gallium niobate [Pnc2]
functional: PBEsol
orientationally averaged effective hole mass (harmonic average): 2.075 m_e
modulus of rigidity (Hill average): 69.29 GPa
isotropic Young's modulus in the Voigt–Reuss–Hill (VRH) scheme: 185.2 GPa
Poisson's ratio (Hill): 0.337
speed of sound (longitudinal, polycrystalline): 6.902 km s⁻¹

MgZnO2 [Pna21]
functional: HSE06@PBE
calculated band gap Eg: 3.92 eV
experimental value: Mg0.5Zn0.5O (alloy): band gap = 4.5 eV (film, metastable solid solution)

NbZrSr₂O₆ [I4/m]
functional: TM
remark: doubtful: it includes the strain energy of another functional's geometry
enthalpy of formation: -3.16 eV/atom

In6WO12 [R-3], +1.8% shear strain between [1-100] and [0001]
functional: r2SCAN
effective mass of electrons: 0.27 m_e

germanium [P4₃2₁2]
functional: mBJ
median optical transition energy: 2.559 eV

PtNiSi₄ [P2₁2₁2]
functional: PBEsol
minimum optical phonon frequency ω_min at the Γ point (imaginary modes negative): 67.04 1/cm

Cu₂NbTi₃ [P4/mmm]
functional: PET-OMat-S (machine-learned potential)
minimum optical phonon frequency ω_min at the Γ point (imaginary modes negative): 98.53 1/cm

thortveitite-type magnesium pyroarsenate [C2/m], ε_[010] = +2%, uniaxial
functional: PBEsol0
calculated direct gap Eg,dir: 5.995 eV
median optical transition energy: 13.27 eV

TaSiC2 [R3m]
functional: rev-vdW-DF2
near-Fermi-level density of states (DOS, window half-width ≈ 0.2 eV): 0.426 states/eV per atom
average vF: 3.783 10⁵ m/s

LaNi [Cmcm], +1% biaxial strain in the (001) plane
functional: PBEsol+DMFT
largest local d moment surviving at long times in the paramagnet: 0.035 μ_B
largest instantaneous d-shell moment m_inst: 1.006 μ_B
quasiparticle mass enhancement: 1.131

AlCuCoTi [F4̄3m]
functional: r2SCAN
a-axis length: 5.879 Å
volumetric mass density: 6.450 g/cm3
average distance from each atom to its closest neighbor: 2.546 Å

Cr₂ScB₆ [P6/mmm]
functional: SevenNet-l3i5 (machine-learned potential)
minimum optical phonon frequency ω_min at the Γ point (imaginary modes negative): -88.74 1/cm

V₂HfN [P4/nmm]
functional: r2SCAN+SOC
near-Fermi-level density of states (DOS, window half-width ≈ 0.2 eV): 0.823 states/eV per atom

GeCl₂Br₂ [C2/c], under 3 GPa
functional: HSE06+D3
volume per atom: 26.8 Å³/atom

Al₂AuAgO₄ [C2]
functional: rev-vdW-DF2
enthalpy of formation: -1.81 eV/atom

MoZr₂Si₂ [P4/mbm]
functional: PBEsol
elastic constant C33: 261.8 GPa
elastic constant C44: 139.7 GPa
Poisson's ratio (Hill): 0.232
speed of sound (longitudinal, polycrystalline): 7.038 km s⁻¹
transverse elastic wave velocity in the polycrystal: 4.159 km s⁻¹
Debye temperature (elastic): 536.0 K